Formula & Symmetry & Case & Theory & Remark & Result \\
\hline
CaNiIn₂ (001) surface & Cmcm, no. 63 & 7.5 Å slab & HSE06 hybrid DFT & doubtful: it includes the strain energy of another functional's geometry & surface energy 1.1 J/m2 \\
L12 Ni₃Sn & Pm3̄m, no. 221 & Ni-site Ir, x_Ir = 8.33% & DFT (PBEsol) & - & density of states within about 0.4 eV of the Fermi level 0.917 states/eV per atom \\
Ni3Ti-type ZrPt₃ & - & Zr-site Y (site 2 of 2), 1 out of 8 & r2SCAN meta-GGA & - & substitution energy 0.0 eV \\
Pd₃Al & P4/mbm, no. 127 & - & EAM (force field) & doubtful & volume 15 Å³/atom \\
Ba3CaTe3Se & Amm2 & - & PET-MAD-S 1.6 (machine-learned potential) & - & formation energy -2.1 eV/atom \\
YSc₇N₈ & Fm3̄m, no. 225 & neutral N vacancy defect (next to 5 Sc and 1 Y), 32 atoms per supercell & HSE06 hybrid DFT & - & calculated widest gap near the Fermi level 0.326 eV; calculated gap between filled and empty levels 0.000 eV \\
Pd₅SnP & P4/mmm, no. 123 & Sn-site In, 1 out of 4 & optB88-vdW & doubtful: it includes the strain energy of another functional's geometry & substitution energy -0.7 eV \\
Au₄CuGa (010) surface & Cmmm, no. 65 & 21.7 Å slab & vdW-DF3-opt2 & doubtful & density of states within about 0.2 eV of the Fermi level 0.270 states/eV per atom \\